| Crystal | Symmetry | Method | Formation energy [eV/atom] |
|---|---|---|---|
| gadolinium bromide tungstate | P-1 | r2SCAN+U | -2.7 |